Calculated properties

r²SCAN+rVV10 gives the reaction Zn-O + CH3OH → Zn-OCH3 + H-O of one molecule with one Zn-O bond in amorphous Zn2SiO4 (at one 2.11 Å bond picked as typical, with the attacked Zn bonded to 4 O, and the leaving O to 1 Si and 3 Zn at angles of 83°, 85° and 125° to the bond, before the molecule comes) (remark: a learned potential made the glass) a Bader charge on Zn at the site of attack of 1.39 e and a partial charge (Bader) on the leaving O of -1.49 e.